First-principles data

Task: estimate the CCSD(T)//ωB97X-D3(BJ) result for the electron-induced dipolar dissociation of gaseous WCl(OH) into WCl⁺ and OH⁻ (remark: not checked against measurements; a ground state's spin is unsure).
Answer: thermochemical threshold energy at 0 K 11.24 eV

Task: estimate the ωB97M-V//ωB97X-D3(BJ) result for gas-phase negative ion formation via e⁻ + Zr(O)H₂ → Zr(O)H⁻ + H (remark: not checked against measurements).
Answer: thermochemical threshold energy at 0 K 1.86 eV

Task: estimate the PBE0-D3(BJ)//ωB97X-D3(BJ) result for the gas-phase dissociative ionization e⁻ + VCp → V⁺ + Cp + 2 e⁻ (remark: not checked against measurements).
Answer: thermochemical threshold energy at 0 K 10.28 eV

Q: What does B2GP-PLYP-D3(BJ)//ωB97X-D3(BJ) give for the gas-phase dissociative electron attachment e⁻ + HfCl(OMe) → HfCl + OCH3⁻ (remark: not checked against measurements; the spin-orbit correction may lower a closed shell slightly too much; spin-contaminated)?
A: The thermochemical threshold energy at 0 K is 4.01 eV.

Q: What does PBE0-D3(BJ)//ωB97X-D3(BJ) give for the electron-induced heterolytic dissociation TaCl₅(AsH₃) → TaCl₅⁻ + AsH₃⁺ in the gas phase (remark: not checked against measurements)?
A: The thermochemical threshold energy at 0 K is 7.73 eV.

Task: estimate the CCSD(T)//ωB97X-D3(BJ) result for the gas-phase ion-pair formation e⁻ + Zr(SH)4 → Zr(SH)3⁺ + SH⁻ + e⁻ (remark: not checked against measurements).
Answer: thermochemical threshold energy at 0 K 8.59 eV

Q: What does PBE0-D3(BJ)//ωB97X-D3(BJ) give for the gas-phase dissociative electron attachment e⁻ + RhCp(NCMe) → Rh(NCMe)⁻ + Cp (NCMe: acetonitrile) (remark: not checked against measurements; a ground state's spin is unsure)?
A: The thermochemical threshold energy at 0 K is 2.35 eV.

Task: estimate the ωB97M-V//ωB97X-D3(BJ) result for dissociative ionization of gas-phase SnClI by electron impact to give SnI⁺ + Cl + 2e⁻ (remark: not checked against measurements).
Answer: thermochemical threshold energy at 0 K 10.84 eV